Computed values

[DFT (PBEsol)] TaRu3Si2 [P4/mmm] (remark: without LO-TO splitting): highest phonon wavenumber at q = 0 (without LO–TO splitting) = 419 cm⁻¹
[PET-OMAD-S (machine-learned potential)] indium gallium antimonide (InGa2Sb3) [C2/m] (remark: without LO-TO splitting): highest phonon wavenumber at q = 0 (without LO–TO splitting) = 228 cm⁻¹
[DFT (LDA)] ZrNb [P4/nmm]: average DOS within approximately ±0.2 eV of the Fermi level = 1.452 states/eV per atom, mean Fermi speed = 3.754 10⁵ m/s
[rVV10] Si2Sb2Te5Se [P1]: formation enthalpy = -0.13 eV per atom
[DFT (r2SCAN)] AgPt5 intermetallic [C2/m]: formation enthalpy = -0.01 eV per atom
[HLE17] Al3PSb2 [Imm2], +3% biaxial strain in the (001) plane: theoretical lowest direct bandgap = 1.504 eV
[DFT (PBEsol)] hafnium tantalum aluminum carbide (HfTa2AlC4) [Pmmm]: bulk elastic modulus = 286 GPa
[DFT (PBEsol)] PbSi4C5 [R3m]: C44 = 108.8 GPa, Poisson's ratio νH in the Hill approximation = 0.212, longitudinal wave speed cL in a polycrystal = 8.207 km/s, isotropic aggregate VS = 4.961 km/s, Debye characteristic temperature from elastic data = 718.9 K
[DFT (LDA)] Bi4Sb2Se3 [P-3m1]: formation enthalpy = -0.12 eV per atom
[PET-OMAD-S (machine-learned potential)] rubidium scandium telluride (RbScTe2) [P6_3/mmc]: C44 = 20.64 GPa, Poisson's ratio νH in the Hill approximation = 0.256, longitudinal wave speed cL in a polycrystal = 3.391 km/s, isotropic aggregate VS = 1.943 km/s, Debye characteristic temperature from elastic data = 200.8 K
[DSH] GaAl2P3 [Imm2]: theoretical lowest direct bandgap = 2.745 eV
[DFT (LDA)] CaBa2B2Se6 [C2/m]: theoretical VBM–CBM gap = 1.68 eV